Computed values

gamma-SeO<sub>2</sub> (110) in Pmc2<sub>1</sub> by r2SCAN+rVV10 -> surface energy 0.6 J/m2
TlV<sub>3</sub>O<sub>8</sub> (11-1) in P2<sub>1</sub>/m by DFT-r2SCAN -> surface energy 0.5 J/m2
Mo<sub>2</sub>B (012) in Fddd by DFT-r2SCAN -> surface energy 3.2 J/m2
Sr<sub>3</sub>Mg<sub>6</sub>Si<sub>5</sub> (11-21) in P6<sub>3</sub>/m by DFT-r2SCAN (remark: may be polar) -> surface energy 0.9 J/m2